Computed values

Ga8PGeAs5Sb in P1, close dopant pair by SG4 -> calculated HOMO-LUMO energy gap ΔEHL 0.000 eV